Computed values

At the PET-OMat-S (machine-learned potential) level, CeAgCd2 [Fm-3m] shows a volume of 23.6 Å³/atom. At the HSE06+D3(BJ) level, NbTeBr3 [#13] shows a computed largest Eg near the Fermi energy of 1.582 eV and a computed energy separation between the highest filled and lowest empty states of 1.582 eV. According to r2SCAN+SOC, the LuBiO4(010) surface [#13] (10.8 Å film) (remark: doubtful: it includes the strain energy of another functional's geometry) has a surface energy γ of 1.26 J/m². At the rev-vdW-DF2 level, TaMo3S6Te2 [#8] shows a density of states within about 0.4 eV of the Fermi energy of 0.290 states/eV per atom. According to HSE06 hybrid DFT, a film, in (001) orientation, of ScPdIn2 (about 11 Å thick (on the ordered crystal's own axes), with Mg for the outermost In) has an electron work function of 3.44 eV. According to r2SCAN meta-GGA, NiCu2Zn3 [#164] has a volume of 12.1 Å³/atom. According to DFT (PBEsol), a neutral Mo-on-Cu antisite in Mo5CuAl2 [P-4m2] (32-atom cell, from the pure elements) has a formation enthalpy of -1.61 eV. According to DFT (PBEsol), a Sb-for-Se substitution (Sb(Se)) (site 2 of 2) in a sheet of VTeSe4 (1 in 24) has an electron work function of 4.98 eV. According to r2SCAN meta-GGA, MgPb4Se5 [#12] has a volume of 27.8 Å³/atom. According to r2SCAN meta-GGA, an Ag-for-Ca substitution (Ag(Ca)) (site 1 of 3) in calcium metasilicate-walstromite (1 in 6) has a computed largest Eg near the Fermi energy of 3.556 eV and a computed energy separation between the highest filled and lowest empty states of 0.844 eV. According to DFT (PBEsol), RhAsS [P213] has a volume of 15.9 Å³/atom. At the Stillinger-Weber (force field) level, HgZn2S3 [Pmm2] shows a Voigt–Reuss–Hill shear modulus of 23.42 GPa, a Young's modulus (Voigt–Reuss–Hill average) of 63.93 GPa and a ν_VRH of 0.365.